Simulation summary

1. Mg2Cd2SeTe3 (R3m), neutral Te vacancy (V_Te) (site 3 of 3), pure-element reservoirs, 32-atom supercell: r2SCAN+SOC (remark: doubtful: it includes the strain energy of another functional's geometry) formation energy 3.00 eV
2. CrMnIrSi(110) slab (F-43m), 4.1 Å slab: GGA-PBEsol density of states N(E) averaged over approximately E_F ± 0.2 eV 1.012 states/eV per atom, spin polarization P close to the Fermi level 6.38 %, maximum local spin moment 3.840 μB